DFT results

When ScGa2AlSb4 (C2/m) is calculated with DFT-r2SCAN, the average DOS within approximately ±0.2 eV of the Fermi level is 0.434 states/eV per atom.

When NiAl7 (Fm-3m) (on the lattice of TiAl7) is calculated with vdW-DF-C09 (remark: doubtful: the k-mesh, or the interpolation on it, may be too coarse), the average DOS within approximately ±0.2 eV of the Fermi level is 0.491 states/eV per atom.

We ran DFT-r2SCAN on C1 Ge3 (R-3m) and found that its average DOS within approximately ±0.2 eV of the Fermi level is 0.056 states/eV per atom, its Hill shear modulus is 65.02 GPa, its VRH-averaged elastic modulus E is 159.6 GPa, its elastic constant C<sub>11</sub> is 174.5 GPa, its elastic constant C<sub>12</sub> is 58.80 GPa and its elastic constant C<sub>13</sub> is 42.97 GPa.

We ran DFT-HSE06 on Al2ScSn (P4/mmm) (on the lattice of Mg2ScSn) and found that its average DOS within approximately ±0.2 eV of the Fermi level is 0.548 states/eV per atom.

We ran optB88-vdW on Fe2 Ni1 Pb1 (F-43m) and found that its average DOS within approximately ±0.2 eV of the Fermi level is 0.682 states/eV per atom, its mean Fermi speed is 3.696 10⁵ m/s, its spin polarization near the Fermi level is -34.42 % and its largest local magnetic moment (spin contribution) is 2.737 Bohr magnetons.

We ran WC on Al1 Ru1 Y1 (P-62m) and found that its average DOS within approximately ±0.2 eV of the Fermi level is 0.593 states/eV per atom.

We ran DFT (LDA) on Al4 Sr1 Zn3 (P4/mmm) and found that its average DOS within approximately ±0.2 eV of the Fermi level is 0.304 states/eV per atom.

We ran WC on Al1 N1 Sc3 (P6<sub>3</sub>/mmc) and found that its average DOS within approximately ±0.2 eV of the Fermi level is 0.868 states/eV per atom.

When Cd1 In1 Sc2 (Fm-3m) is calculated with DFT-PBEsol, the average DOS within approximately ±0.2 eV of the Fermi level is 0.900 states/eV per atom and the mean Fermi speed is 2.365 10⁵ m/s.

We ran DFT-PBEsol on Cd1 Cu4 Sc1 (F-43m) (-1.2% biaxial strain in the (110) plane) and found that its average DOS within approximately ±0.2 eV of the Fermi level is 0.505 states/eV per atom, its elastic strain energy is 3.141 meV/atom and its average in-plane normal stress (+ tensile, − compressive) is -3.045 GPa.

We ran DFT-PBEsol on TaTiSi (I4/mmm) and found that its average DOS within approximately ±0.2 eV of the Fermi level is 0.603 states/eV per atom, its Hill shear modulus is 90.19 GPa, its VRH-averaged elastic modulus E is 233.1 GPa, its elastic constant C<sub>11</sub> is 250.4 GPa, its elastic constant C<sub>12</sub> is 173.1 GPa and its elastic constant C<sub>13</sub> is 118.8 GPa.

When TaNbCN (P-3m1) (on the lattice of TaMoCN) is calculated with DFT-r2SCAN, the average DOS within approximately ±0.2 eV of the Fermi level is 0.472 states/eV per atom.

When Ta3B4 (Immm) is calculated with r2SCAN-L, the average DOS within approximately ±0.2 eV of the Fermi level is 0.272 states/eV per atom.

When HfZr3CN3 (Pm-3m) is calculated with HSEsol, the average DOS within approximately ±0.2 eV of the Fermi level is 0.223 states/eV per atom.

We ran DFT (LDA) on Co1 Hf1 Rh2 (P4/mmm) (remark: doubtful: it relaxed to a cell whose proportions differ from the given one's by over 8%) and found that its average DOS within approximately ±0.2 eV of the Fermi level is 1.141 states/eV per atom, its mean Fermi speed is 3.296 10⁵ m/s and its largest local magnetic moment (spin contribution) is 0.000 Bohr magnetons.

When Ag1 Al4 (R-3m) (on the lattice of CoAl4) is calculated with HISS, the average DOS within approximately ±0.2 eV of the Fermi level is 0.248 states/eV per atom.

When Ru4 Ta1 Ti3 (Pmmm) is calculated with DFT-HSE06, the average DOS within approximately ±0.2 eV of the Fermi level is 0.200 states/eV per atom.

We ran DFT (LDA) on La1 Sc2 Zn1 (P4mm) and found that its average DOS within approximately ±0.2 eV of the Fermi level is 1.400 states/eV per atom and its mean Fermi speed is 2.093 10⁵ m/s.

We ran MS2 on Al1 Mo1 N1 Si1 (P6<sub>3</sub>mc) and found that its average DOS within approximately ±0.2 eV of the Fermi level is 0.475 states/eV per atom.

When V<sub>2</sub>AlC MAX phase is calculated with DFT (LDA), the average DOS within approximately ±0.2 eV of the Fermi level is 0.565 states/eV per atom.

When Al1 Cu1 Ir2 (P4/mmm) is calculated with rev-vdW-DF2, the average DOS within approximately ±0.2 eV of the Fermi level is 0.932 states/eV per atom and the mean Fermi speed is 3.087 10⁵ m/s.

We ran TPSS on Nb3 Pd2 (I4/mmm) (+3% biaxial strain in the (001) plane) and found that its average DOS within approximately ±0.2 eV of the Fermi level is 0.895 states/eV per atom.

We ran DFT-HSE06 on Co1 Ni2 Pt1 (P4/mmm) (remark: doubtful: the cell isn't fully relaxed) and found that its average DOS within approximately ±0.2 eV of the Fermi level is 0.266 states/eV per atom, its spin polarization near the Fermi level is -40.55 %, its Hill shear modulus is 80.63 GPa, its VRH-averaged elastic modulus E is 209.7 GPa, its elastic constant C<sub>11</sub> is 254.3 GPa and its elastic constant C<sub>12</sub> is 177.8 GPa.

We ran DFT-HSE06 on Mo7 V1 (P4/mmm) and found that its average DOS within approximately ±0.2 eV of the Fermi level is 0.497 states/eV per atom, its Hill shear modulus is 131.6 GPa, its VRH-averaged elastic modulus E is 341.5 GPa, its elastic constant C<sub>11</sub> is 441.0 GPa, its elastic constant C<sub>12</sub> is 232.3 GPa and its elastic constant C<sub>13</sub> is 165.3 GPa.